formula & case & functional & remark & result \\
\hline
surface reaction SiCH₃* → CH₃* + Si* over η2-CuAl(001) (Al/Cu termination, b < c < a setting) & - & RPBE//rev-vdW-DF2 & not checked against measurements & reaction energy (each species adsorbed separately) -0.07 eV \\
TiO$_{2}$ (amorphous) & reaction Ti-O + HCl → Ti-Cl + H-O of one molecule with one Ti-O bond, one bond chosen as representative, 1.92 Å long, coordination 6 O at the attacked Ti and 3 Ti at the leaving O, angles to the bond at that O 102° and 160° & r²SCAN on r²SCAN+rVV10 geometries & the same calculation in r2SCAN+rVV10 missed its lab check on reaction energies; a learned potential made the glass; other bonds change too; the search is unsure in glasses with a metal; the molecule splits at another bond first; the attacked bond doesn't fully break & reaction energy (from the free gas and the empty glass, negative if favourable) 1.55 eV \\
ZnSnO$_{3}$ (amorphous) & reaction Sn-O + H2O → Sn-OH + H-O of one molecule with one Sn-O bond, one reaction site chosen for a low transition state: 2.15 Å bond, attacked Sn 6-fold coordinated by O, leaving O linked to 2 Sn and 1 Zn, making angles of 102° and 103° with the bond & rev-vdW-DF2 on r²SCAN+rVV10 geometries & the same calculation in r2SCAN+rVV10 missed its lab check on reaction energies; a learned potential made the glass; other bonds change too; the search is unsure in glasses with a metal; the attacked bond doesn't fully break & reaction energy (from the free gas and the empty glass, negative if favourable) 0.19 eV \\
decomposition of adsorbed MoO$_{2}$ to adsorbed MoO and adsorbed O on silicon-terminated Mo$_{3}$Si(110) with 14.8 preadsorbed silicon atoms per square nanometer & supercell area of 1.35 nm² & r²SCAN+rVV10//rev-vdW-DF2 & this method puts whole depositions too far uphill; the surface itself rearranges; a ligand has nearly left the adsorbed molecule; an adsorbed state may be short-lived; the layer has a lower arrangement that the search missed & reaction energy (each species adsorbed separately) -1.22 eV \\